formula & symmetry & case & method & N(E) within ~0.4 eV of E$_{F}$ [states/eV per atom] \\
\hline
Ga$_{2}$InAsSb$_{2}$ & #156 & $\mathrm{Sn_{Sb}}$ (next to 1 Ga and 3 In), 1 out of 8 & r2SCAN & 0.102 \\
Hf$_{2}$CO & #166 & $\mathrm{N_{C}}$, dopant: N, 25% & PBE & 0.268 \\
Hf-Ag-Ga compound HfAgGa$_{2}$ & #123 & - & PBEsol+SOC & 0.356 \\
Ag-Li-Ga compound Ag$_{3}$Li$_{3}$Ga$_{2}$ & #187 & $\mathrm{V_{Ga}}^{0}$ (site 1 of 2), simulation box of 24 atoms & PBEsol & 0.329 \\